crystal; symmetry; theory; remark; undoped carriers of each sign (300 K) [per cm³]; undoped carriers of each sign (600 K) [per cm³]; undoped carriers of each sign (900 K) [per cm³]
BiInO4; P2/c; r2SCAN + SOC; The undoped crystal's own electrons and holes change the coefficient by 10 μV/K or more up to 10¹⁹ per cm³ at 300 K, up to 10²⁰ at 600 K and up to 10²¹ at 900 K, and the second set's often at heavier doping and lower temperature too. Those values, of which some even have their sign reversed, hang on the gap, and on giving electrons and holes the same relaxation time. r2SCAN usually makes a gap too narrow. HSE06 gives these bands a gap of 1.16 eV; 1.9e+17; 6.1e+18; 2.3e+19